- Hg1 Te2 Zn1 [P63mc, #186], Ga(Zn), 1-in-8 replacement: r2SCAN (remark: doubtful: two programs disagree under PBEsol) cell length c 14.71 Å, mean dopant-site bond length (CN = 4) 2.780 Å